| crystal | symmetry | case | functional | remark | unstable SFE with both in-plane and out-of-plane relaxation [mJ/m²] | u_max/u_slip on the γ-line, relaxed both normal to the plane and sideways |
|---|---|---|---|---|---|---|
| ZnS | F-43m | glide on (110) with slip vector 1/2[1-10] | DFT-r2SCAN | not checked against measurements | 1000 | 0.5 |